Simulation summary

Q: What does transition-state theory on r2SCAN+rVV10 give for the reaction Ru(dmbd)(CO)3 → Ru(dmbd)(CO)2* + CO* (Ru(dmbd)(CO)3 = tricarbonyl(2,3-dimethylbutadiene)ruthenium) on clean NiAl(110) surface (cell footprint 0.92 nm², gas pressure set to 10 Pa) (remark: this method missed its lab check on sticking probabilities; a higher saddle may lie on the way; the adsorbed molecule has a nearly broken bond; the product can fall back, so it assumes a further step that takes 1 s)?
A: The log10 of the net turnover frequency in s⁻¹ at 150 °C, neglecting competing reactions is 4.2, the log10 of the net turnover frequency in s⁻¹ at 250 °C, neglecting competing reactions is 4.1, the log10 of the net turnover frequency in s⁻¹ at 350 °C, neglecting competing reactions is 3.9 and the log10 of the net turnover frequency in s⁻¹ at 450 °C, neglecting competing reactions is 1.4.

Q: What does ωB97M-V//r2SCAN+rVV10 give for the reaction MoO2(acac)* + H2 → MoHO2* + Hacac on amorphous TiO2 with adsorbed O-MoO2(acac)* (OH density 4.1 per nm²) from the reaction of MoO2(acac)2 with O-H* that releases acetylacetone (1.46 nm² surface unit cell) (remark: not checked against measurements; a higher saddle may lie on the way; one patch of a glass that a learned potential made; the precursor's own reaction is doubtful)?
A: The activation barrier from the adsorbed state is 1.75 eV and the transition-state energy relative to the separated reactants is 1.61 eV.

Q: What does r2SCAN+rVV10 give for the reaction C3H9Si* → CH3* + C2H6Si* at a full inhibitor layer of (diethylamino)trimethylsilane (bound by SiMe3(NEt2) → C4H10N* + SiC3H9*; 1.3 per nm²) on clean (110) surface of molybdenum (1.54 nm² surface unit cell)?
A: The q_Bader of the reacting Mo atom at the transition state is 0.19 e, the q_Bader of the reacting Si atom at the transition state is 1.43 e and the q_Bader of the reacting C atom at the transition state is -0.49 e.

Q: What does r2SCAN+rVV10 give for the reaction Hf(NMe2)4 → Hf(NMe2)3* + NMe2* (Hf(NMe2)4 = tetrakis(dimethylamido)hafnium) on uncovered t-W2N(001), β-Mo2N prototype (1.46 nm² surface unit cell) (remark: this method missed its lab check on barriers; the saddle may be that of another motion; the slab has a lower form)?
A: The activation barrier from the adsorbed state is 0.52 eV and the transition-state energy relative to the separated reactants is -4.35 eV.